DFT results

VMo (Cmmm) was studied in DFT-r2SCAN, where its elastic constant (C11) equals 403 GPa, its elastic constant (C12) equals 154 GPa, its elastic constant (C13) equals 156 GPa, its elastic constant (C22) equals 323 GPa, its elastic constant (C23) equals 210 GPa and its elastic constant (C33) equals 344 GPa.
O6Te2Ti (No. 14) was studied in DFT-r2SCAN, where its elastic constant (C11) equals 92.8 GPa, its elastic constant (C12) equals 32.2 GPa, its elastic constant (C13) equals 18.6 GPa, its elastic constant (C22) equals 91.8 GPa, its elastic constant (C23) equals 46.3 GPa and its elastic constant (C33) equals 49.5 GPa.
Within DFT-r2SCAN, Hf4V3Mn5 (Amm2) is found to have an elastic constant (C11) of 211 GPa, an elastic constant (C12) of 44.6 GPa, an elastic constant (C13) of 64.1 GPa, an elastic constant (C22) of 248 GPa, an elastic constant (C23) of 49.3 GPa and an elastic constant (C33) of 218 GPa.
Within DFT-r2SCAN, RbY(SeO3)Cl2 (P-1) is found to have an elastic constant (C11) of 95.3 GPa, an elastic constant (C12) of 23.4 GPa, an elastic constant (C13) of 10.3 GPa, an elastic constant (C22) of 99.0 GPa, an elastic constant (C23) of 7.4 GPa and an elastic constant (C33) of 29.5 GPa.
Within r2SCAN+rVV10, SrPd4Sb12 (Im-3) is found to have an elastic constant (C11) of 130 GPa, an elastic constant (C12) of 54.9 GPa and an elastic constant (C44) of 16.8 GPa.
Within DFT-r2SCAN, BaO12Sn4Sr3 (No. 6) is found to have an elastic constant (C11) of 277 GPa, an elastic constant (C12) of 119 GPa, an elastic constant (C13) of 101 GPa, an elastic constant (C22) of 264 GPa, an elastic constant (C23) of 93.6 GPa and an elastic constant (C33) of 278 GPa.
BiO6SbSn (No. 163) was studied in DFT-r2SCAN, where its elastic constant (C11) equals 279 GPa, its elastic constant (C12) equals 133 GPa, its elastic constant (C13) equals 98.4 GPa, its elastic constant (C33) equals 161 GPa, its elastic constant (C44) equals 73.1 GPa and its elastic constant (C15) equals 19.9 GPa.
FeTiF6 (P-1) was studied in r2SCAN+U, where its elastic constant (C45) equals -0.9 GPa, its elastic constant (C46) equals 6.9 GPa and its elastic constant (C56) equals 21.6 GPa.